DFT results

crystal	symmetry	system	functional	lattice thermal conductivity along [001] at 300 K obtained by solving the BTE with r2SCAN force constants [W/(m·K)]	observed
ZnAl$_2$GeN$_4$	No. 82	temperature: 300	r2SCAN meta-GGA	73.86	-
CuTaWSe4	Pmn21	temperature: 300	r2SCAN meta-GGA	3.72	-
AgZn$_3$AuO$_5$	No. 8	temperature: 300	r2SCAN meta-GGA	7.32	-
Cs$_2$Rb$_6$AuIn$_{11}$	No. 167	temperature: 300	r2SCAN meta-GGA	0.25	-
CaZrO3	R-3	temperature: 300	r2SCAN meta-GGA	8.50	CaZrO3 (Pnma): thermal conductivity 4.6 W/(m K) (commercial dielectric ceramic grade)
Cs4Hg3ZnIn2Ga2Te12	C2/c	temperature: 300	r2SCAN meta-GGA	0.16	-
CuAl$_4$As$_3$TeSe	No. 44	temperature: 300	r2SCAN meta-GGA	5.93	-
Si$_5$As$_2$	No. 12	temperature: 300	r2SCAN meta-GGA	21.43	-
CsLuMg$_6$S$_8$	No. 166	temperature: 300	r2SCAN meta-GGA	3.21	-
zincblende cadmium sulfide	No. 216	temperature: 300	r2SCAN meta-GGA	15.02	CdS (phase not stated): thermal conductivity 20 W/(m K) (along c, 300 K, impurities at least 1e16 cm-3)
radium telluride (RaTe)	No. 225	temperature: 300	r2SCAN meta-GGA	5.09	-
Pt$_2$SiS$_6$	No. 162	temperature: 300	r2SCAN+rVV10	3.11	-
BSCl	No. 186	temperature: 300, grain: 20	r2SCAN+rVV10	2.32	-
Ag$_2$ZnGeTe$_4$	No. 82	temperature: 300	r2SCAN+rVV10	1.19	-
wurtzite BeO	P63mc	temperature: 300	r2SCAN meta-GGA	376.59	thermal conductivity 2.5 W/(cm K), or 250 W/(m K) (approximate)
MgTiNi$_2$Bi$_2$	No. 122	temperature: 300	r2SCAN meta-GGA	6.57	-
Pt2HfO6	Pnnm	temperature: 300	r2SCAN meta-GGA	48.41	-
Rb$_4$Pt$_3$S$_5$	No. 148	temperature: 300	r2SCAN meta-GGA	0.25	-
TlGaAl$_2$S$_5$	No. 33	temperature: 300	r2SCAN meta-GGA	0.60	-
Y9HgTaMo5O32	P2	temperature: 300	r2SCAN meta-GGA	1.71	-
tetragonal lithium metaborate	-	temperature: 300	r2SCAN meta-GGA	37.85	-
ordered Mg$_{0.5}$Hg$_{0.25}$Cd$_{0.25}$S	No. 25	temperature: 300	r2SCAN meta-GGA	1.62	-
Ga$_3$Mo$_2$S$_7$	No. 174	temperature: 300	r2SCAN+rVV10	1.38	-
Nb$_3$Sb$_2$Te$_5$	No. 217	temperature: 300	r2SCAN+rVV10	10.66	-